First-principles data

1. polar Pca2₁ phase of Hf₀.₅Zr₀.₅O₂ with 6.25 cat.% La and compensating vacancies on 1.56% of O sites, (111)-oriented film at -2% epitaxial strain, biaxial, one Hf₁₅Zr₁₅La₂O₆₃ special quasirandom structure, uniform switching through the t-phase: DFT (r2SCAN) (remark: not checked against measurements) barrier height for polarization switching 60.8 meV per formula unit, energy offset of the reversed-polarization state from the starting state, without dopant migration 52.6 meV per formula unit, half the switched polarization along c 46.4 μC cm⁻²
2. the reaction Mo((CH3)3CN)2(N(CH3)2)2* → Mo((CH3)3CN)2(N(CH3)2)* + N(CH3)2* on Mo/N-terminated β-Mo2N(001): rev-vdW-DF2 (remark: the program warned about an electronic state) TS Mo···N distance (bond cleavage) 3.65 Å, ν‡ (magnitude of the imaginary frequency, fixed slab) 129 1/cm, transition-state net Bader charge of the adsorbate -1.52 e, zero-point energy correction to the forward activation energy -0.08 eV
3. N2H4 adsorbed on fluorinated α-Al2O3(0001), with 15.3 bridging F per nm², coverage 0.73 per nm², intact: rev-vdW-DF2//r²SCAN+rVV10 (remark: not checked against measurements) adsorption energy (negative if bound) -0.22 eV
4. single In adatom on freestanding monolayer graphene with a divacancy edged by 4 alternating N and O dopants: rev-vdW-DF2 on r²SCAN+rVV10 geometries (remark: the same calculation in r2SCAN+rVV10 missed its lab check) depth of the deepest binding site below the free-atom energy (positive if bound) 2.42 eV, energy of the transition state for crossing the sheet, with the free atom as zero -0.13 eV, energy of the lowest-energy site referenced to the adatom on the pristine sheet -1.48 eV, energy of the penetration transition state referenced to the adatom on the pristine sheet 0.81 eV
5. ThCr2Si2-type BaRh2As2 (I4/mmm), r2SCAN structure: HSE06 + Boltzmann transport with a constant mean free path (remark: the same calculation in r2SCAN missed its lab check; the mean Hall coefficient's sign depends on the scattering that is assumed) normal Hall coefficient at 295 K (low field along a, negative for n-type conduction) 0.321 ×10⁻¹⁰ m³/C, ordinary Hall coefficient R0 in the low-field limit (T = 295 K, H ∥ c, negative for electrons) 0.616 ×10⁻¹⁰ m³/C, direction-averaged initial slope dρ_H/dB of the ordinary Hall resistivity at 295 K (negative if electron-like) 0.419 ×10⁻¹⁰ m³/C
6. m-HfO₂ (110) slab in vacuum (P21/c, 8 cation layers), 3 substitutional (NH)_O per 38 Å² of each surface: r²SCAN+rVV10 (remark: not checked against measurements) average cation Bader charge in cation layer 1 from the surface (averaged over both surfaces) 2.50 e, average cation Bader charge in cation layer 2 from the surface (averaged over both surfaces) 2.57 e, average cation Bader charge in cation layer 3 from the surface (averaged over both surfaces) 2.64 e, average cation Bader charge in cation layer 4 from the surface (averaged over both surfaces) 2.65 e
7. the gas-phase reaction Ir(CO)3(NO) → Ir(CO)3 + NO: ωB97M(2)//PBE0-D3(BJ) (remark: not checked against measurements) bond-breaking enthalpy at 298 K 203.9 kJ mol⁻¹
8. SiOₓ glass (x = 1.75, simulated as Si₄₀O₇₀), reaction Si-Si + HF → Si-F + H-Si of one molecule with one Si-Si bond, at one 2.32 Å bond picked as typical, with the attacked Si bonded to 3 O and 1 Si, and the leaving Si to 3 O and 1 Si at angles of 104°, 114° and 115° to the bond, before the molecule comes: r²SCAN+rVV10 (remark: the glass is a bond-switching model) Bader charge on the attacked Si atom 2.47 e, Bader charge q(Si) of the leaving atom 2.45 e
9. the gas-phase dissociative ionization e⁻ + Ga(OSiH3) → Ga⁺ + SiH3O + 2 e⁻: ωB97M-V//ωB97X-D3(BJ) (remark: not checked against measurements) thermochemical threshold at 0 K 10.90 eV
10. SrZrO₃ crystallized in a perovskite lattice, (111) film at 0% biaxial strain, space group Pnma, pseudocubic axes a ≤ b ≤ c, single domain at 0 K and fixed strain: DFT (PBEsol) (remark: not checked against measurements) lowest principal static dielectric constant 34.9, intermediate principal static dielectric constant 38.1, highest principal value of the static permittivity tensor 39.7
11. gas-phase reaction AlH2(iPr) → AlH2 + iPr: ωB97M(2)//PBE0-D3(BJ) (remark: not checked against measurements) bond-breaking enthalpy at 298 K 304.6 kJ mol⁻¹
12. isolated neutral Ag–Hf diatomic system, lowest potential curve found, separated-atom asymptote set to zero: scalar-relativistic ωB97M-V (remark: not checked against measurements) interaction energy ΔE_int at 0.4 Å 7617.3 eV, interaction energy ΔE_int at 0.45 Å 5269.4 eV, interaction energy ΔE_int at 0.5 Å 3706.8 eV, interaction energy ΔE_int at 0.6 Å 1983.1 eV, interaction energy ΔE_int at 0.7 Å 1130.2 eV, interaction energy ΔE_int at 0.8 Å 658.2 eV
13. (Mg, Zr) co-doped layered hexagonal GaN with 16.7% Mg and 16.7% Zr on the cation sites, layers held flat, fully relaxed, single Ga₃₂Mg₈Zr₈N₄₈ SQS: r²SCAN+rVV10 volume per cation site 23.45 Å^3, c-to-a ratio 1.341
14. gas-phase fragmentation of the ZrCl₃I⁻ anion to Cl⁻ and neutral ZrCl₂I: ωB97M-V//ωB97X-D3(BJ) (remark: not checked against measurements) dissociation energy D_0 3.12 eV
15. am-In₂O₃, In atom (bonded to 6 O; 3.72 Å from the defect) at an O vacancy (charge 0; the missing O was bonded to 4 In; nearest metals In at 1.8 Å, In at 2.0 Å, In at 2.6 Å, In at 3.0 Å and In at 3.7 Å): DFT (r2SCAN) (remark: not checked against measurements; a learned potential made the glass; it may ionize in a larger cell; with the core hole its sign may differ) In 1s binding energy shift in the initial-state approximation, relative to the In mean in the pristine film -0.34 eV, ΔEB(In 1s, initial state) with respect to the same site in the defect-free cell 0.01 eV
16. dissociative ionization of gaseous CCl₄ into CCl₃ + Cl⁺ + 2 e⁻ by electron impact: CCSD(T)//ωB97X-D3(BJ) thermochemical threshold at 0 K 15.80 eV
17. monoclinic (P21/c) ZrO2 with S on 6.25% of the anion sites, no external stress, supercell composition Zr₃₂O₆₀S₄: DFT (LDA) (remark: not checked against measurements) pseudocubic lattice parameter, shortest axis 5.133 Å, intermediate pseudocubic lattice constant 5.176 Å, longest pseudocubic lattice constant 5.270 Å
18. Ca adatom on a free-standing 1H-WS₂ monolayer with two neighbouring V_S2 column vacancies, top and bottom S missing in each: RPBE on r²SCAN+rVV10 geometries (remark: not checked against measurements; assumes that the spin changes freely) Eb for penetration through the sheet, from the landing site 4.70 eV
19. intermetallic Mg₂Cu (Fddd, no. 70), a shortest, b intermediate, c longest: RPBE (remark: not checked against measurements) specific Sharvin conductance, (001) plane 0.509 ×10¹⁵ S/m², specific Sharvin conductance, (100) plane 0.613 ×10¹⁵ S/m², specific Sharvin conductance, (010) plane 0.570 ×10¹⁵ S/m², specific Sharvin conductance, (110) plane 0.592 ×10¹⁵ S/m², specific Sharvin conductance, (101) plane 0.607 ×10¹⁵ S/m², specific Sharvin conductance, (011) plane 0.552 ×10¹⁵ S/m²
20. Fe(CO)₃(OH₂) → Fe(CO)₂(OH₂) + CO (gas phase): B2GP-PLYP-D3(BJ)//ωB97X-D3(BJ) (remark: not checked against measurements; spin-contaminated) bond strength (BDE, 0 K) 1.85 eV
21. slab model of the antipolar orthorhombic Pbca ZrO₂ (100) surface (free-standing, 6 cation layers), clean (2×1) slab, indexed to a 10.1 Å × 5.3 Å × 5.1 Å cell: r²SCAN+rVV10 (remark: not checked against measurements; the k-mesh can miss a band edge) E_vac − E_VBM averaged over both surfaces 7.92 eV, average electron affinity (EA) of the top and bottom surfaces 3.90 eV, computed Eg (counting any surface states) 4.02 eV
22. wurtzite GaN with Sc on 33.3% of the cation sites, with the dopants confined to every second basal plane, stress-free, Ga32Sc16N48 cell, uniform polarization reversal through the layered hexagonal structure: DFT (LDA) half the switched polarization along c 120.1 μC cm⁻²
23. gas-phase reaction AlH2(NEtMe) → AlH2(NHMe) + C2H4: ωB97M-V//PBE0-D3(BJ) (remark: not checked against measurements) single-step enthalpy barrier at 298 K 313.0 kJ mol⁻¹, ΔG^‡ for one step at 298 K, 1 bar 311 kJ mol⁻¹, ΔG^‡ for one step at 500 K, 1 bar 311 kJ mol⁻¹, ΔG^‡ for one step at 700 K, 1 bar 310 kJ mol⁻¹
24. amorphous multicomponent oxide with In, Ga and Zn cations in a mole ratio of 2:3:1, In atom (neighbours O at 2.10, 2.13, 2.16, 2.21, 2.23 and 2.36 Å; nearest metal Ga at 3.03 Å; 4.51 Å from the defect) at an O vacancy holding one H (charge 0; as H on metal; the missing O was bonded to 2 Ga and 1 Zn; nearest metals Zn at 2.1 Å, In at 2.1 Å, In at 2.5 Å, Ga at 3.2 Å and Ga at 3.6 Å): HSE06 on r²SCAN geometries (remark: a learned potential made the glass; this form is never the stable one in HSE06) s-orbital spin population in the atom's PAW sphere 0.003 electrons, p-orbital spin population in the atom's PAW sphere 0.001 electrons, d component of the site-projected spin magnetisation (PAW sphere) 0.000 electrons